{"formula": "a 3-atom In cluster on Si(111), with one H on each top Si atom", "case": "lowest form found, unreacted with the surface", "xc": "rev-vdW-DF2", "remark": "the same calculation in r2SCAN+rVV10 missed its lab check; rests on an intact structure that is metastable against reacting with the surface", "Eb = [n E_adatom/slab − E_cluster/slab − (n − 1) E_slab]/n [eV]": 0.41, "energy required to detach a single atom from the cluster onto the bare surface as an isolated adatom [eV]": 0.82, "average energy per atom needed to remove all atoms of the cluster from the surface to vacuum as free atoms [eV]": 1.20}
{"formula": "cluster of 5 W atoms on the bare TiN(100) surface", "case": "putative global minimum, unreacted with the surface", "xc": "r2SCAN+rVV10", "remark": "this method missed its lab check; the program warned about an electronic state", "Eb = [n E_adatom/slab − E_cluster/slab − (n − 1) E_slab]/n [eV]": 2.56, "energy required to detach a single atom from the cluster onto the bare surface as an isolated adatom [eV]": 3.09, "formation energy per atom relative to the bulk metal [eV]": 2.53, "average energy per atom needed to remove all atoms of the cluster from the surface to vacuum as free atoms [eV]": 5.82, "E_3 + E_2 − EN (adsorbed clusters, N the total number of atoms) [eV]": 4.66}
{"formula": "iridium cluster (4 atoms) on SiO2 (α-cristobalite, (101) surface, 4.9 Si-CH3 per nm²)", "case": "putative global minimum, unreacted with the surface", "xc": "PBEsol", "remark": "the same calculation in r2SCAN+rVV10 missed its lab check; rests on an intact structure that is metastable against reacting with the surface; a cluster reacted with the surface in this method", "Eb = [n E_adatom/slab − E_cluster/slab − (n − 1) E_slab]/n [eV]": 3.98, "formation energy per atom relative to the bulk metal [eV]": 3.85, "average energy per atom needed to remove all atoms of the cluster from the surface to vacuum as free atoms [eV]": 4.52, "E_2 + E_2 − EN (adsorbed clusters, N the total number of atoms) [eV]": 5.45}